MgPdPtZr in #216 was studied in SevenNet-0 (machine-learned potential), where its longitudinal acoustic velocity (polycrystalline average) equals 3.868 km s⁻¹, its S-wave velocity of the polycrystalline material equals 1.003 km s⁻¹ and its Debye temperature from elastic wave velocities equals 130.9 K.

In3Al2Sb5 in R3m was studied in HSE06, where its calculated direct band gap equals 0.868 eV.

Within WC, NaS2Sc in #166 is found to have a calculated bandgap energy of 1.60 eV.

Within HSE06, HfS8Sn3 in #3 is found to have a formation enthalpy of -0.56 eV atom⁻¹.

Within r2SCAN, Pb3S4Sn in #166 (-1.2% isotropic strain within the (0001) plane) (remark: without LO-TO splitting) is found to have a highest Γ-point phonon frequency of 241 1/cm.

Fr4P2Zn in #166 was studied in HSE06, where its a-axis lattice constant equals 6.302 Å, its unit-cell edge length c equals 27.92 Å, its mass density equals 5.288 g/cm^3, its average nearest-neighbour interatomic distance equals 3.059 Å and its mean nearest-neighbour distance of P equals 2.224 Å.

Within HSEsol+SOC, I2OSr2 in #72 is found to have a calculated bandgap energy of 4.04 eV.

BiKLaRbSe4 in #10 was studied in WC (remark: doubtful), where its electron effective mass m* equals 0.28 m₀.

Within HSE06, HgZnTe2 in P3m1 is found to have a softest optical mode frequency at q = 0 (negative if unstable) of 20.63 1/cm.

B1 SZn was studied in HSE06, where its calculated bandgap energy equals 0.73 eV. In the lab, SZn (β, zincblende, F-43m) shows a band gap of 3.84 eV.

CsCO3 in R-3c was studied in r2SCAN, where its formation enthalpy equals -1.44 eV atom⁻¹.

hexagonal close-packed Rb was studied in r2SCAN (remark: doubtful), where its unit-cell edge length c equals 8.389 Å.

Se3W in #221 (+1.6% isotropic strain within the (001) plane) was studied in r2SCAN (remark: doubtful), where its softest optical mode frequency at q = 0 (negative if unstable) equals -91.98 1/cm.

Al3AsSb2 in #44 was studied in PBE0, where its calculated direct band gap equals 2.494 eV.

AgZn2Zr in #38 was studied in PBEsol, where its Poisson's ratio νH in the Hill approximation equals 0.321, its longitudinal acoustic velocity (polycrystalline average) equals 4.512 km s⁻¹, its S-wave velocity of the polycrystalline material equals 2.318 km s⁻¹ and its Debye temperature from elastic wave velocities equals 303.2 K.

Within r2SCAN, Cl4KRbRuS2 in #119 (remark: doubtful: two programs disagree under PBEsol) is found to have a softest optical mode frequency at q = 0 (negative if unstable) of -125.9 1/cm.

Within PBEsol, PbSiSn2 in #122 is found to have a Debye temperature from elastic wave velocities of 201.0 K.

AlB2N2P in #119 (uniaxial [001] strain of +3%) was studied in r2SCAN, where its E_strain equals 8.981 meV atom⁻¹ and its longitudinal stress in uniaxial tension (+) or compression (−) equals 10.66 GPa.

C2GeSi in #115 (+1.2% isotropic strain within the (001) plane) was studied in GFN1-xTB (tight binding), where its V/N equals 11.9 Å³/atom.

YHBrI in R3m was studied in rev-vdW-DF2, where its V/N equals 24.1 Å³/atom.

Within LDA, ZrTaRu2 in P4/mmm is found to have a near-Fermi-level density of states (DOS, window half-width ≈ 0.2 eV) of 0.839 states/eV per atom.

Within HSE06, LaYBi2O4Se2 in Amm2 is found to have a calculated bandgap energy of 2.05 eV.

Within r²SCAN+rVV10, Ag2Al in Cmcm is found to have a near-Fermi-level density of states (DOS, window half-width ≈ 0.2 eV) of 0.268 states/eV per atom.

Within r2SCAN, LaNi2P2 in #139 (under 2.5 GPa) is found to have a volume change of -2.099 %.